Calculated properties

- WPtAu (P4/nmm, #129): r2SCAN meta-GGA elastic constant (C11) 413 GPa, elastic constant (C12) 137 GPa, elastic constant (C13) 161 GPa, elastic constant (C33) 279 GPa, elastic constant (C44) 37.1 GPa, elastic constant (C66) 34.7 GPa
- Mg5Pd2Ga5 (C2/m, #12): r2SCAN meta-GGA elastic constant (C44) 38.3 GPa, elastic constant (C55) 38.8 GPa, elastic constant (C66) 36.3 GPa, elastic constant (C15) 5.6 GPa, elastic constant (C25) 6.8 GPa, elastic constant (C35) 24.7 GPa
- Ti8CN2 (C2/m, #12): r2SCAN meta-GGA elastic constant (C46) -6.2 GPa
- Mg4CuGa5 (I4, #79): r2SCAN meta-GGA elastic constant (C11) 83.6 GPa, elastic constant (C12) 50.9 GPa, elastic constant (C13) 30.8 GPa, elastic constant (C33) 94.5 GPa, elastic constant (C44) 14.6 GPa, elastic constant (C66) 32.1 GPa
- MgMnTi(PO4)3 (Cc, #9): r2SCAN+U elastic constant (C46) -9.8 GPa
- Na2Y(CO3)2(OH) (C2/c): r2SCAN+rVV10 elastic constant (C11) 77.8 GPa, elastic constant (C12) 33.3 GPa, elastic constant (C13) 31.1 GPa, elastic constant (C22) 119 GPa, elastic constant (C23) 40.1 GPa, elastic constant (C33) 80.1 GPa
- Ba5In4 (C2/m): r2SCAN meta-GGA elastic constant (C11) 28.9 GPa, elastic constant (C12) 23.1 GPa, elastic constant (C13) 5.9 GPa, elastic constant (C22) 43.9 GPa, elastic constant (C23) 9.1 GPa, elastic constant (C33) 41.7 GPa
- C10H8CdCl2N2 (C2/c, #15): r2SCAN+rVV10 elastic constant (C44) 2.5 GPa, elastic constant (C55) 13.7 GPa, elastic constant (C66) 1.7 GPa, elastic constant (C15) 7.2 GPa, elastic constant (C25) 1.1 GPa, elastic constant (C35) 3.3 GPa